Co8W2TiTa (P3m1, trigonal) was studied in BEEF-vdW, where its near-Fermi-level density of states (DOS, window half-width ≈ 0.4 eV) equals 1.585 states/eV per atom.

Within optB88-vdW, Cu8AuPd5 (Amm2, orthorhombic) (at 2.5 GPa) is found to have a near-Fermi-level density of states (DOS, window half-width ≈ 0.4 eV) of 0.405 states/eV per atom.

NbHfCS (P3m1, trigonal) was studied in r2SCAN-L, where its near-Fermi-level density of states (DOS, window half-width ≈ 0.4 eV) equals 0.343 states/eV per atom.

VRu2O6 (P42/mnm, tetragonal) was studied in r²SCAN, where its near-Fermi-level density of states (DOS, window half-width ≈ 0.4 eV) equals 0.578 states/eV per atom.

Cu5Au6 (Immm, orthorhombic) was studied in SG4, where its near-Fermi-level density of states (DOS, window half-width ≈ 0.4 eV) equals 0.296 states/eV per atom.

Within r²SCAN, GaCd3Zr2 (Fmmm, orthorhombic) is found to have a near-Fermi-level density of states (DOS, window half-width ≈ 0.4 eV) of 0.543 states/eV per atom.

Within r²SCAN, Ti12CO3N2 (Cmm2) (at 5 GPa) is found to have a near-Fermi-level density of states (DOS, window half-width ≈ 0.4 eV) of 0.500 states/eV per atom.

Cu4Rh2NiAl7 (C2/m) was studied in HSE, where its near-Fermi-level density of states (DOS, window half-width ≈ 0.4 eV) equals 0.209 states/eV per atom.